First-principles data

At the r2SCAN+rVV10 level, the (11-20) surface of WC-type ZrS shows a surface energy σ of 2.09 J/m2.
According to r2SCAN meta-GGA, Ca3WO6 (#14) has a STH level depth of 2.24 eV and an E_ST(h⁺) of 0.901 eV.
According to r2SCANh, CaPdTeO6 (#163) has an E_f of -1.50 eV/atom.
According to r2SCAN meta-GGA, the (411) surface of Ti4VSi3 (I4/mcm) has a WF of 3.99 eV.
At the r2SCAN0 level, Al2SnO5 (#63) shows an E_f of -2.71 eV/atom.
At the DFT-LDA level, YTa3O9 (P21/m) shows a calculated density of 8.29 g/cc and an E_hull (compound itself excluded from the hull) of 13 meV atom⁻¹.
At the r2SCAN meta-GGA level, Y2CuGe (#38) shows a theoretical electronic band gap of 0.00 eV.
According to a learned potential (on structures that it relaxed and DFT didn't), Zn2Mn2Nb2O9 (#165) (ion: Cu, by: interstitial, directions: 1) has a copper interstitial migration energy along the most favorable pathway (machine-learning potential) of 0.353 eV.
According to r2SCAN+rVV10, AlGeSb (#164) has a G of 33 GPa and an E-modulus of 83 GPa.
According to r2SCAN meta-GGA, Cd2ZnS3 (#44) has an E_f of -0.86 eV/atom.
According to r2SCAN meta-GGA, the (11-1) surface of Ir4Al13 (#12) has a surface energy σ of 1.27 J/m2.
According to r2SCAN+rVV10, the (201) surface of CsI7 (#63) (remark: perhaps lowered by a distortion) has a surface energy σ of 0.12 J/m2.